Calculated properties

## C10H12MnO4P [P-1, no. 2]
r2SCAN+rVV10 results
average net Bader charge per Mn atom: 0.95 e
average net Bader charge per H atom: -0.04 e
average net Bader charge per C atom: 0.34 e
average net Bader charge per P atom: 0.90 e
average net Bader charge per O atom: -1.20 e